Computed values

* Cs<sub>2</sub>UO<sub>4</sub>(111) (Pbam): r²SCAN+rVV10 surface formation energy 0.51 J m-2